1. C15 Be<sub>2</sub>Cu, monocrystalline with (001) top facet, current flow along [110], zero surface specularity: r2SCAN + a Boltzmann size-effect model (remark: not checked against measurements; its bulk resistivity comes from a calculation that missed its lab check) 295 K resistivity of a square nanowire, 5 nm × 5 nm cross-section 27.6 uOhm cm, 295 K resistivity of a square nanowire, 10 nm × 10 nm cross-section 16.5 uOhm cm, 295 K resistivity of a square nanowire, 20 nm × 20 nm cross-section 10.7 uOhm cm